bare m-WO$_3$(001) surface, ordered monolayer of the sulfonic acid C4H10O3S (R-SO3H → RSO3* + H*, R = butyl, H* on a surface anion), 1.84 × 10¹⁴ molecules/cm², 1 per cell by rev-vdW-DF2 (remark: this kind of calculation missed its lab check; such changes were mostly too negative; protons moved, so the layer isn't quite the equation's product) -> work function shift ΔΦ on coating (vacuum-level step, excluding band bending) -0.88 eV
an extra W atom in amorphous Ta40W35Si25, relaxed from the largest voids, mean over sites by DFT (r2SCAN) (remark: a learned potential made the glass) -> net Bader charge on W at the saddle point of the lowest-barrier jump -0.35 e, atoms-in-molecules (AIM) volume of W at the saddle of the easiest diffusion jump 17.7 Å³, W magnetic moment at the saddle point of the easiest hop 0.0 μB, minimum W–neighbour separation at the saddle point of the most facile hop 2.41 Å
β-Ga2O3 in C2/m, Fe on Ga's site, on the Ga site with 6 O neighbours at a mean 2.00 Å, net spin 5 μB at charge 0 and 4 μB at charge -1 by hybrid DFT (HSE06) (remark: this level is far from its measurements; such values missed their lab check) -> Franck–Condon shift d$_{FC}$ in charge state 0, from the geometry of charge state -1 0.97 eV, mean number of phonons emitted (Huang–Rhys factor) on relaxing in charge state 0 from the charge -1 geometry 16, effective phonon energy at charge 0, 0/-1 configuration coordinate 55 meV, Franck–Condon shift d$_{FC}$ in charge state -1, from the geometry of charge state 0 0.93 eV, mean number of phonons emitted (Huang–Rhys factor) on relaxing in charge state -1 from the charge 0 geometry 16, effective phonon energy at charge -1, 0/-1 configuration coordinate 50 meV
tetragonal (P42/nmc) Hf$_{0.5}$Zr$_{0.5}$O$_2$:Al with Al at a cation-site fraction of 6.25% and compensating V_O at an O-site fraction of 1.56%, coherent with the (111) plane of the polar phase at -1% biaxial strain, in its own most stable orientation, one SQS supercell (Hf$_{15}$Zr$_{15}$Al$_2$O$_{63}$) by r2SCAN+rVV10 (remark: this method missed its lab check; the tetragonal cell is distorted, and is tetragonal only on average) -> ε$_r$^S (static, mean) 36.5, clamped out-of-plane static dielectric constant, with the fourfold axis tilted about 55° from the normal 38.3, lowest principal static κ at fixed strain 19.3, intermediate principal static dielectric constant (strain-clamped) 44.5, largest principal low-frequency dielectric constant, clamped (fixed strain) 45.6
clean Ru(0001) surface, surface Ru atom (bonded to 9 Ru, and to 2 C and Mo of the adsorbate; 0.2 Å above the adsorbate-free surface's top heavy atom; one of 2 alike) beside reacted Mo(C6H6)2 (split into C12H10Mo (on Ru) and 2 × H (on Ru)), areal coverage of 0.99 per square nanometer by r2SCAN ΔSCF on r2SCAN+rVV10 geometries (remark: its lab check passed, but had no case like this; other products may be lower) -> BE(Ru 3d5/2) relative to the Fermi edge with single-line experimental calibration 279.75 eV, XPS chemical shift of Ru 3d5/2 from the substrate component -0.25 eV, Ru 3d5/2 CLS in the initial-state approximation, relative to the substrate peak -0.26 eV, Ru 3d5/2 XPS shift due to final-state effects, measured from the substrate's own peak 0.01 eV
SnH(C$_2$H$_4$)⁺ formation from gas-phase SnH$_2$(C$_2$H$_4$) (e⁻ + SnH$_2$(C$_2$H$_4$) → SnH(C$_2$H$_4$)⁺ + H + 2e⁻) by ωB97M-V//ωB97X-D3(BJ) (remark: not checked against measurements) -> 0 K thermochemical threshold energy 9.17 eV
Au1 Sn2 in Pbca, crystal structure from r²SCAN, cell edges a, b, c in order of increasing length by HSE06 + Boltzmann transport with a constant mean free path (remark: the same calculation in r2SCAN missed its lab check; the mean Hall coefficient's sign depends on the scattering that is assumed) -> low-field ordinary Hall constant at 295 K for a field applied along the a direction (positive if hole-like) 8.00 ×10⁻¹⁰ m³/C, low-field Hall coefficient R$_0$ for H ∥ b at T = 295 K 4.21 ×10⁻¹⁰ m³/C, 295 K low-field ordinary Hall coefficient (B along c, electrons negative, holes positive) -7.28 ×10⁻¹⁰ m³/C, ordinary R$_H$ at 295 K (low-field limit, directional average, negative if electron-like) 1.64 ×10⁻¹⁰ m³/C
Wulff shape of antipolar orthorhombic (Pbca) HfO2, long axis a, with water at a chemical potential of -1.0 eV from a free molecule's energy at 0 K, built from the faces (001), (010), (011), (100), (201), (210), (211) by r2SCAN+rVV10 (remark: not checked against measurements) -> area share of the (211) faces 63 %, area share of the (100) faces 14 %, area share of the (001) faces 8 %, area share of the (010) faces 12 %, area share of the (011) faces 4 %, area share of the (201) faces 0.0 %
ScRhSi in Pnma, r2SCAN structure, axes b < a < c by DFT (r2SCAN) -> resistivity–mean free path product for transport along a, constant-λ approximation 35.3 ×10⁻¹⁶ Ω m², ρλ along the b axis at constant λ 18.6 ×10⁻¹⁶ Ω m², c-axis ρ₀λ figure of merit in the constant-mean-free-path approximation 27.7 ×10⁻¹⁶ Ω m², ρ·λ (constant-MFP model, with ρ taken as 3/Tr σ) 25.4 ×10⁻¹⁶ Ω m²
AlCl3 on Mo(111) by r2SCAN+rVV10//rev-vdW-DF2 (remark: the same calculation in rev-vdW-DF2 missed its lab check on binding energies) -> harmonic Gibbs free energy of adsorption at 10 Pa and 200 °C -3.06 eV, harmonic Gibbs free energy of adsorption at 10 Pa and 300 °C -2.81 eV, harmonic Gibbs free energy of adsorption at 10 Pa and 400 °C -2.56 eV
gaseous Rh(CO)(NH3), name: ammine(carbonyl)rhodium by ωB97M-V without VV10//ωB97X-D3(BJ) (remark: not checked against measurements) -> isotropic static electronic polarizability 10.8 Å³
clean Cu(111) surface, reaction Hf(NMe2)4 → C8H23HfN4* + H* (by C-H scission; Hf(NMe2)4 = tetrakis(dimethylamido)hafnium) at a full inhibitor layer of butylphosphonic acid (bound by BuPO3H2 → PC4H10O3* + ½ H2; 5.4 per nm²), supercell area of 1.48 nm² by rev-vdW-DF2//r2SCAN+rVV10 (remark: not checked against measurements; a surface atom is drawn up, over an unknown barrier; from a constrained structure, not a true saddle) -> transition-state energy relative to the separated reactants 3.16 eV, activation energy from the adsorbed state 3.64 eV
F-43m phase of InP with Si-for-P substitution at 6.25% of the P positions (doping level 1.2×10²¹ cm⁻³), neutral dopants in a periodic supercell, lattice constants fixed at the undoped r2SCAN+rVV10 values, without SOC by HSE06 on r2SCAN geometries (remark: this method missed its lab check) -> shift of the absorption edge to higher energy 0.397 eV
N on O's site in amorphous In-Ga-Zn oxide (In:Ga:Zn = 4:2:3), at an O site originally bonded to Ga at 1.88 Å, Zn at 2.05 Å, Zn at 2.06 Å, In at 2.41 Å by DFT (r2SCAN) (remark: a learned potential made the glass; not checked against measurements, and a related check on crystals missed; a single hole may be bound too weakly; one site in one model) -> effective U parameter (correlation energy) -0.10 eV
gaseous ZnMe2(NCMe), name: (acetonitrile)dimethylzinc by PBE0-D3(BJ)//ωB97X-D3(BJ) (remark: not checked against measurements) -> IP_vert 8.30 eV, AIE 7.36 eV
clean Si(001)-2×1, reaction N (adatom) + Si (top layer) → N (top layer) + Si (adatom) (incorporation of an adatom), 2.36 nm² cell by rev-vdW-DF2//r2SCAN+rVV10 (remark: not checked against measurements) -> E$_{inc}$ (negative = favorable) -0.34 eV